First-principles data

At the HSE06 hybrid DFT level, substitutional magnesium on the silicon site neighboring substitutional oxygen on the carbon site (Mg<sub>Si</sub>–O<sub>C</sub>) in 4H-silicon carbide (P6<sub>3</sub>mc) (4H polytype, charge -1, spin 1/2, on the hexagonal site of C and the quasi-cubic site of Si, about Cs symmetry, nucleus: Si with 4 C at 1.88 to 1.90 Å, 2.72 Å from the atom with the most spin, mean of 2 alike) (remark: the isotropic part lacks core polarization) shows a principal ²⁹Si hyperfine value (smallest in size) of -30.6 MHz, a principal ²⁹Si hyperfine value (middle in size) of -31.1 MHz and a principal ²⁹Si hyperfine value (largest in size) of -34.8 MHz.